With r²SCAN, we obtain for SrCuZnSi₂ [I4̄m2] a shear modulus of 62.1 GPa, a Young's modulus of 149 GPa, a Poisson ratio of 0.20, a density of 5.04 g/cm³, a hydrostatic bulk modulus of 82.4 GPa and a universal anisotropy index of 0.15.